DFT results

| compound | space group | system | method | remark | harmonic wavenumber [cm-1] |
|---|---|---|---|---|---|
| α-quartz SiO2 | P3221 | Ga on Si's site next to S on O's site, charge +2, C1 symmetry, local vibrational mode: the only one, mainly a stretch of O-S, in a phonon gap | RPBE at r²SCAN's lattice | its lab check passed, but had no case like this; may lie within the host's longitudinal optical band | 841 |